First-principles data

ZnMg₅O₆ (C2/m), +2% (001) biaxial strain, out-of-plane dimension fixed / rigid-ion Morse (force field) / energy relative to the unstrained cell 9.028 meV/atom / mean in-plane stress, positive in tension 7.238 GPa
lanthanum orthotantalate (P-4m2) / WC (remark: doubtful: it includes the strain energy of another functional's geometry) / energy of formation -2.98 eV/atom
Pt₂Fe₃Re₃ (Amm2), uniaxial ε_[001] = -4.5%, ε⊥ = 0 / DFT-PBEsol / density of states within about 0.2 eV of the Fermi level 0.796 states/eV per atom / spin polarisation near the Fermi level 39.64 % / largest spin moment on one atom 1.683 μB / energy relative to the unstrained cell 48.21 meV/atom / uniaxial stress, positive in tension -27.34 GPa
ordered Sn₀.₅Si₀.₅C (P-4m2) / DFT-PBEsol (remark: without LO-TO splitting) / top optical phonon 706 cm-1
Ni₃CoSi₈ (C2/m), +3.6% [010]/[100] shear strain / DFT-PBE / mean distance to the nearest neighbour 2.321 Å / shortest distance from Ni to its first shell of neighbours 2.328 Å / longest distance from Ni to its first shell of neighbours 2.368 Å
PtKRbI₆ (F-43m), +1.5% [111] uniaxial strain / MACE-MPA-0 (machine-learned potential) / volume 42.5 Å³/atom
AlB₃N₄ (P-6m2), P = 8 GPa / SevenNet-l3i5+D3(BJ) (machine-learned potential) / volume 8.9 Å³/atom
Al (Fm-3m) / PBE+rVV10L / bulk modulus 81 GPa; vs measured: bulk modulus 75 GPa (293 K)
VNb₂CN₂ (I4mm) / DFT-r2SCAN / energy of formation -1.03 eV/atom
BiAl₂Br (Cm) / r2SCAN+D3(BJ)-ATM / hole mass (harmonic mean over directions) 0.351 m_e
SrZn2Sb2 (P-3m1) / DFT-PBE (remark: doubtful) / density of states within about 0.2 eV of the Fermi level 0.042 states/eV per atom
Ge₂Ga₂Se₅ (P-3m1) / PET-OMat-S (machine-learned potential) (remark: doubtful: it includes the strain energy of another functional's geometry) / energy of formation -0.32 eV/atom
wurtzite Si₀.₅Ge₀.₅ (P6₃mc), -0.75% [1-100] uniaxial strain / DFT (LDA) / lowest optical phonon at the zone centre (negative if imaginary) 71.98 cm⁻¹
magnesium metatitanate (P4mm) / mBJ / calculated smallest direct gap 4.248 eV; vs measured: MgTiO3 (R-3): band gap 3.7 eV (298 K)
In5Bi3 (I4/mcm), +1.5% uniaxial strain along [110], other dimensions held / SevenNet-0 (machine-learned potential) / energy relative to the unstrained cell 0.775 meV/atom / uniaxial stress, positive in tension 0.547 GPa
Sn₂Cu₅Ag (Pm), -1% biaxial strain parallel to (010) / PET-MAD-S 1.6 (machine-learned potential) / volume 14.7 Å³/atom